Computed values

[HSE06] ZB indium monophosphide, Ni interstitial defect (Ni_{i}), uncharged (remark: rough, as an atom is too loosely held to be harmonic): spring constant along the Ni–P axis for each of the 3 nearest P atoms = 1.3 eV/Å², spring constant along the Ni–In axis for each of the 3 nearest In atoms = 2.3 eV/Å²